DFT results

With DFT-PBEsol, we obtain for Zr5IrGa2 (I4/mmm, No. 139) a min. optical phonon freq. at Γ (imag. as negative) of 101.2 cm⁻¹.

With DFT-PBEsol, we obtain for NaBaAgHfS4 (I-4) a formation enthalpy of -1.34 eV per atom.

Calculations on Pt2Al (P63/mmc, No. 194) with PET-OMat-S (machine-learned potential) yield an atomic volume of 15.1 Å³ per atom.

Calculations on Li2CdSiS3Te (Cm) with PET-MAD-S 1.6 (machine-learned potential) yield a K0 of 40 GPa.

With DFT-PBEsol, we obtain for Hf2NbGa2 (P4/mbm, No. 127) a formation enthalpy of -0.46 eV per atom.

With SCAN+rVV10, we obtain for tetragonal perovskite potassium niobate a calculated minimum direct band gap of 2.885 eV.

Calculations on TiRhCu2 (I4/mmm, No. 139) (+1.5% [100] uniaxial strain) with DFT-PBEsol yield a calculated energy gap of 0.00 eV.

Calculations on Sn2Si2CGe3 (Cmm2, No. 35) with revTPSS yield a N(E) within ~0.2 eV of EF of 0.162 states/eV per atom.

Calculations on Ge2Sn3ZnO6 (P4mm, No. 99) with evGW@r²SCAN yield a calculated energy gap of 1.40 eV.

Calculations on C6H6In2F2O4 (P-1, No. 2) (under 2 GPa) with rVV10 yield an atomic volume of 10.2 Å³ per atom.

Calculations on PbB2ZrO6 (R-3, No. 148) (under 12 GPa) with DFT-PBEsol yield an atomic volume of 11.2 Å³ per atom.

Calculations on MnPd2Sn (Fm-3m, No. 225) with MS2 (remark: doubtful: it includes the strain energy of another functional's geometry) yield a formation enthalpy of -0.51 eV per atom.

With rev-vdW-DF2, we obtain for cubic cesium tantalate a calculated energy gap of 1.85 eV.

With DFT-HSE06, we obtain for Ca3Sc3Sn2TaO14 (P321) a calculated minimum direct band gap of 4.704 eV.

Calculations on BaAgGa2 (Cmcm, No. 63) with PET-OMAD-S (machine-learned potential) yield a formation enthalpy of -0.34 eV per atom.

Calculations on CaIrO3-type Ga2O3 (Cmcm) with SevenNet-0 (machine-learned potential) yield a ΔE relative to C2/m of 257.1 meV per atom.

Calculations on silver hexafluoroantimonate (Fm-3m, No. 225) with DFT-r2SCAN yield a ρ_calc of 3.576 g/cm^3, an avg. NN distance rNN of 1.964 Å and a lattice parameter a of 8.610 Å. In experiments on AgSbF6 (KSbF6 type, cubic, Ia-3), the density is 4.75 g/cm³ (pycnometry).

Calculations on OsBi6O12 (R-3, No. 148) with DFT-PBEsol yield an atomic volume of 14.8 Å³ per atom.

Calculations on Cu6GaSb (Pmm2, No. 25) (sheared by +2.25% between the [001] and [100] axes) with DFT-r2SCAN yield a N(E) within ~0.2 eV of EF of 0.259 states/eV per atom, an energy relative to the unstrained structure of 0.988 meV per atom and a shearing stress of 1.129 GPa.

Calculations on K2CaBr4 (I4/mmm, No. 139) with DFT-HSE06 yield an atomic volume of 38.4 Å³ per atom.

With rev-vdW-DF2, we obtain for WIn8 (I4/mmm, No. 139) (remark: doubtful: it includes the strain energy of another functional's geometry) a formation enthalpy of 0.35 eV per atom.

With DFT-PBEsol, we obtain for ordered W0.5Mo0.5N (R-3m, No. 166) a N(E) within ~0.2 eV of EF of 0.753 states/eV per atom and a mean magnitude of the group velocity on the Fermi surface of 5.058 10⁵ m/s.

Calculations on NaSbTe2 (C2/c, No. 15) with DFT-PBEsol yield a K0 of 21 GPa.

Calculations on TaV2Rh3Ni6 (C2/m, No. 12) (+4.5% (100) biaxial strain, out-of-plane dimension fixed) with DFT-r2SCAN yield a N(E) within ~0.4 eV of EF of 0.984 states/eV per atom, an energy relative to the unstrained structure of 80.44 meV per atom and an average in-plane stress (tensile positive) of 20.87 GPa.